ωB97M-V/C-PCM//B3LYP-D4 run on attack of HF₂⁻ on Si(OH)₃-OGa(OH)₂(H₂O) (a cluster representing gallium silicate) that breaks the Si–O bond in water, plus 3 explicit H2O, etchant conc. 1 M, proceeding associatively (remark: this method missed its lab check; the change with temperature is unreliable; the metal has fewer neighbors than in many solids, so may react far more easily than its film; the metal may hold too few waters; forms with a further bridge, which can be much lower, were left out) finished: log10(k_Eyring/s⁻¹) per bond at 80 °C with 1 mol/L etchant = 6.8
HSE06 on r2SCAN geometries run on amorphous In-Ga-Zn oxide (In:Ga:Zn = 2:1:1), O atom (bonded to 3 In at 2.03 to 2.12 Å), defect-free, quenched sample 6 (remark: such values missed their lab check; a learned potential made the glass) finished: oxygen-17 quadrupolar coupling C_Q = 4.45 MHz
PBE0-D4//rev-vdW-DF2 run on sublimation Al2(C4H11N2)2(Me)4(s) → Al2(C4H11N2)2(Me)4(g) (C4H11N2 has SMILES CC(C)(C)N[NH-]), molecular crystal, space group Pca21, 4 formula units per primitive cell, hypothetical packing copied from the Ga analogue, an ordered model of a disordered crystal (remark: the same calculation in rev-vdW-DF2 missed its lab check on differences between like compounds) finished: static-lattice sublimation energy = 100.5 kJ mol⁻¹, Δ_subH at 298 K (approximated by static Δ_subE − 2RT) = 95.5 kJ mol⁻¹, D4 contribution to ΔE_sub (static) = 116.4 kJ mol⁻¹
r²SCAN run on fcc Cu(111) with one substitutional Sn atom per cell in its top layer, simulation cell covering 89 Å² of surface finished: mean Cu-Sn nearest-neighbour distance for bonds between added atoms and the substrate = 2.76 Å
r2SCAN+rVV10 run on hydroxylated α-Al2O3(0001), with 15.3 bridging OH per nm², band of the O-Si stretch of SiH3 bonded to O (mixed with the antisymmetric deformation of SiH3 bonded to O; skeletal bend at Al bonded to six O; one mode per cell) at the reacting site after the step O-H* + SiH3(NSi2H6) → O-SiH3* + disilazane, 1.4 nm² cell (remark: the product may have lower forms) finished: average interatomic distance in the bonds that stretch = 1.626 Å, Cartesian force constant of the bonded pair projected onto the bond axis = 27.5 eV/Å², weight of the assigned motion in the band = 49 %
LAK on r2SCAN geometries run on low-density amorphous InGaZnO₄ (5.24 g/cm³), In atom (neighbours O at 2.03, 2.16, 2.21 and 2.24 Å; nearest metal In at 3.03 Å; 2.46 Å from the defect) at an O vacancy (charge +1; the missing O was bonded to 2 In and 2 Zn; nearest metals In at 2.2 Å, Zn at 2.4 Å, In at 2.5 Å, Zn at 2.6 Å and Ga at 3.7 Å) (remark: a learned potential made the glass; this form is never the stable one in HSE06) finished: s-channel spin population in the atom's projector augmented-wave sphere = 0.059 electrons, p-orbital spin population in the atom's PAW sphere = 0.038 electrons, on-site d spin population (PAW sphere) = 0.005 electrons
r2SCAN+rVV10 run on amorphous SiO₂ with 4.1 OH/nm², reaction O-H* + TiCl4 → O-TiCl3* + HCl at a full inhibitor layer of acetic acid (bound by AcOH + OH* → C2H3O2* + H2O; 3.4 per nm²), supercell area of 1.45 nm² (remark: one patch of a glass that a learned potential made; the slab has a lower form) finished: interatomic distance between the reacting hydrogen and chlorine atoms at the transition state = 1.36 Å, interatomic distance between the reacting titanium and oxygen atoms at the transition state = 2.03 Å, interatomic distance between the reacting oxygen and hydrogen atoms at the transition state = 1.58 Å, interatomic distance between the reacting titanium and chlorine atoms at the transition state = 2.72 Å
HSE06 run on rutile SnO₂ [No. 136], Mn-on-Sn substitution (Mn_{Sn}) (remark: this method missed its lab check) finished: lowest stable defect charge state = -1 e